Calculated properties

| formula | space group | case | theory | result |
|---|---|---|---|---|
| mullite-type Al4Bi2O9 | - | - | HSE06 | calculated bandgap energy 4.1 eV |
| AlGaAg2Se4 | I-4, tetragonal | - | DD-RSH-CAM with spin-orbit coupling | calculated bandgap energy 2.4 eV |
| ZnCu2SiSeS3 | Pc, monoclinic | - | HSE06 | calculated E_g^dir 2.79 eV; calculated band gap with SOC 2.78 eV |
| VMg2N3 | Cmc21, orthorhombic | - | HSE06 | n-type Fermi surface complexity factor N_v*K* from HSE06 1.2; HSE06 conduction-band effective mass in the light-mass direction 0.63 m_0; largest principal electron effective mass (HSE06) 3.26 m_0; minimum same-k energy spacing from the lowest conduction band to the next near the conduction band minimum in HSE06 0.18 eV; assured electron complexity factor (HSE06) 1.2; assured HSE06 electron DOS effective mass 1.46 m_0 |
| WCoPb2O6 | C2/m, monoclinic | - | r2SCAN+rVV10 | cell volume per atom 13 Å3/atom |
| SnRhS | P21/c, monoclinic | - | r2SCAN | net magnetic moment μ 0.0 μ_B/atom |
| Sc2Zr5O13 | R3 | - | HSE06 | calculated E_g^dir 5.58 eV |
| In2CuAsTe2 | Cc, monoclinic | - | r2SCAN | formation energy -0.4 eV atom⁻¹ |
| Os2Ta2Tb | I4/mmm, tetragonal | - | PBEsol | cell volume per atom 20 Å3/atom |
| TeO2 | P212121, orthorhombic | - | HSEsol | net magnetic moment μ 0.0 μ_B/atom |
| AuSO4 | Pbca, orthorhombic | Au-site Pb (Pb_Au) | the study of a defect in HSE06 (with r2SCAN+rVV10's lattice and size correction) | donor level below the CBM (HSE06) 2.75 eV; acceptor transition level of the defect above the valence band maximum (HSE06) 2.35 eV; distance of the deepest charge transition level from the closer band edge, calculated with HSE06 0.90 eV |
| Ba5Re3O15I | P63cm | - | r2SCAN+rVV10 | ρ 6.51 g cm⁻³; energy relative to competing phases -98 meV atom⁻¹; cohesive energy 5.88 eV atom⁻¹ |